{"compound": "Cu as an interstitial at the interface of In0.25Ga0.75N on GaN(0001)", "system": "2.85×10¹⁴ per cm²", "method": "HSE06 hybrid DFT", "energy of an interstitial in bulk GaN relative to the main interface site [eV]": 0.44, "energy of an interstitial at the interface relative to the main interface site [eV]": 0.00, "energy of an interstitial in bulk In0.25Ga0.75N relative to the main interface site [eV]": -0.05}